formula, space group, case, functional, remark, result
diamond-cubic germanium, -, "substitutional Fe atom, most stable geometry for each charge state", HSE, the spin is unsure, "defect level E(-1/-2) − Ev, hydrostatic strain with ΔV/V₀ = -1.5% 0.502 eV; defect level E(-1/-2) − Ev, hydrostatic strain with ΔV/V₀ = +1.5% 0.466 eV; Ev-referenced -1/-2 charge-state transition energy at -2% biaxial strain in the (001) plane, most favourable orientation 0.392 eV; Ev-referenced -1/-2 charge-state transition energy at +2% biaxial strain in the (001) plane, most favourable orientation 0.257 eV; defect level E(-1/-2) − Ev in the most stable orientation, uniaxially stressed along [110] to -1% strain 0.419 eV; defect level E(-1/-2) − Ev in the most stable orientation, uniaxially stressed along [110] to +1% strain 0.432 eV"
wurtzite aluminum nitride, -, "Al-site vanadium, most stable geometry for each charge state", HSE, not checked against measurements, "defect level E(+2/+1) − Ev, hydrostatic strain with ΔV/V₀ = -1.5% 1.332 eV; defect level E(+2/+1) − Ev, hydrostatic strain with ΔV/V₀ = +1.5% 1.319 eV; (+2/+1) charge transition level above the VBM at -2% biaxial strain in the (001) plane 1.524 eV; (+2/+1) charge transition level above the VBM at +2% biaxial strain in the (001) plane 1.129 eV; (+2/+1) charge transition level above the VBM at -1% strain under uniaxial stress along [100] 1.357 eV; (+2/+1) charge transition level above the VBM at +1% strain under uniaxial stress along [100] 1.294 eV"
ordered Hf0.5Zr0.5O2, "Pc, monoclinic", "Hf-site Sc next to a H interstitial defect, ordered alloy, lowest-energy configuration for each charge state", HSE, the supercell may bias an open shell's anisotropy; not checked against measurements, "defect level E(+1/0) − Ev, hydrostatic strain with ΔV/V₀ = -1.5% 0.536 eV; defect level E(+1/0) − Ev, hydrostatic strain with ΔV/V₀ = +1.5% 0.560 eV; (+1/0) charge transition level above the VBM at -2% biaxial strain in the (001) plane 0.561 eV; (+1/0) charge transition level above the VBM at +2% biaxial strain in the (001) plane 0.540 eV; (+1/0) charge transition level above the VBM at -1% strain under uniaxial stress along [100] 0.545 eV; (+1/0) charge transition level above the VBM at +1% strain under uniaxial stress along [100] 0.551 eV"
4H-silicon carbide, -, "Si-site Be next to Si-site Mg, most stable geometry for each charge state", HSE, the spin is unsure; its two charges lie on unlike sites or axes; not checked against measurements, "defect level E(-1/-2) − Ev, hydrostatic strain with ΔV/V₀ = -1.5% 1.131 eV; defect level E(-1/-2) − Ev, hydrostatic strain with ΔV/V₀ = +1.5% 1.127 eV; (-1/-2) charge transition level above the VBM at -2% biaxial strain in the (001) plane 1.079 eV; defect level E(-1/-2) − Ev in the most stable orientation, uniaxially stressed along [100] to -1% strain 1.025 eV; defect level E(-1/-2) − Ev in the most stable orientation, uniaxially stressed along [100] to +1% strain 1.076 eV"
hexagonal La2O3, P-3m1, "F on O's site next to Y on La's site, in its lowest form at each charge", HSE, not checked against measurements, "defect level E(+1/-1) − Ev, hydrostatic strain with ΔV/V₀ = -1.5% 5.063 eV; defect level E(+1/-1) − Ev, hydrostatic strain with ΔV/V₀ = +1.5% 4.956 eV; (+1/-1) charge transition level above the VBM at -2% biaxial strain in the (001) plane 5.098 eV; (+1/-1) charge transition level above the VBM at +2% biaxial strain in the (001) plane 4.825 eV; defect level E(+1/-1) − Ev in the most stable orientation, uniaxially stressed along [100] to -1% strain 4.981 eV; defect level E(+1/-1) − Ev in the most stable orientation, uniaxially stressed along [100] to +1% strain 4.980 eV"
polar orthorhombic hafnium oxide, "Pca2_1, orthorhombic", "O-site F next to Hf-site Y, most stable geometry for each charge state", HSE, not checked against measurements, "defect level E(0/-2) − Ev, hydrostatic strain with ΔV/V₀ = -1.5% 5.689 eV; defect level E(0/-2) − Ev, hydrostatic strain with ΔV/V₀ = +1.5% 5.599 eV; (0/-2) charge transition level above the VBM at -2% biaxial strain in the (001) plane 5.586 eV; (0/-2) charge transition level above the VBM at +2% biaxial strain in the (001) plane 5.629 eV; (0/-2) charge transition level above the VBM at -1% strain under uniaxial stress along [100] 5.623 eV; (0/-2) charge transition level above the VBM at +1% strain under uniaxial stress along [100] 5.657 eV"
α-Al2O3, R-3c, "C on Al's site next to Y on Al's site, in its lowest form at each charge", HSE, the supercell may bias an open shell's anisotropy; not checked against measurements, "defect level E(+1/0) − Ev, hydrostatic strain with ΔV/V₀ = -1.5% 4.638 eV; defect level E(+1/0) − Ev, hydrostatic strain with ΔV/V₀ = +1.5% 4.721 eV; (+1/0) charge transition level above the VBM at -2% biaxial strain in the (001) plane 4.420 eV; defect level E(+1/0) − Ev in the most stable orientation, uniaxially stressed along [100] to -1% strain 4.628 eV; defect level E(+1/0) − Ev in the most stable orientation, uniaxially stressed along [100] to +1% strain 4.683 eV"
CuAu-I ordered In0.5Ga0.5As, -, "In-site Si next to an In monovacancy, ordered alloy, lowest-energy configuration for each charge state", HSE, not checked against measurements, "defect level E(-1/-2) − Ev, hydrostatic strain with ΔV/V₀ = -1.5% 0.473 eV; defect level E(-1/-2) − Ev, hydrostatic strain with ΔV/V₀ = +1.5% 0.462 eV; (-1/-2) charge transition level above the VBM at -2% biaxial strain in the (001) plane 0.498 eV; (-1/-2) charge transition level above the VBM at +2% biaxial strain in the (001) plane 0.420 eV; ε(-1/-2) − E_VBM for the lowest-energy orientation under uniaxial stress along tetragonal [100] at -1% strain 0.477 eV; ε(-1/-2) − E_VBM for the lowest-energy orientation under uniaxial stress along tetragonal [100] at +1% strain 0.466 eV"